{"compound": "Y3PdIn5", "space_group": "P-62m", "method": "r2SCAN meta-GGA", "volume [Å³/atom]": 24.0}